First-principles data

[r2SCAN] SrNiAl2 (Cmcm), Tl substituting for Al, 1 in 16: substitutional energy = 0.73 eV
[r2SCAN+D3(BJ)-ATM] triclinic In2Ga2Al3Sb7 (P1), neutral Ga-on-In antisite (site 1 of 2), 28-atom cell, from the pure elements (remark: doubtful: it includes the strain energy of another functional's geometry): E_f = 0.08 eV
[MEAM (force field)] rhombohedral Co3Ni2(10-11) (R-3m), 8.5 Å film: E_surf = 2.04 J/m2
[PBEsol] DyH2 (Fm-3m), (110) surface, 3.7 Å film: height difference between the highest and lowest nuclei in the film = 2.046 Å, minimum atomic pair distance r_min = 2.175 Å
[PBEsol] Mg2LaPt2 (I4/mmm): lowest ω_opt(Γ) (< 0 if imaginary) = 76.14 cm⁻¹
[r2SCAN+rVV10] orthorhombic NiTi2O5(001) (Cmcm), 9.8 Å film: largest atomic spin magnetic moment = 1.655 Bohr magnetons
[r2SCAN] rhombohedral Fe3NiSi4 (R3), neutral Ni vacancy, 32-atom cell, from the pure elements: E_f = 1.22 eV
[r2SCAN] triclinic SrAu10Zn2 (P-1), neutral native Au interstitial, 26-atom cell: largest displacement of a host atom = 0.485 Å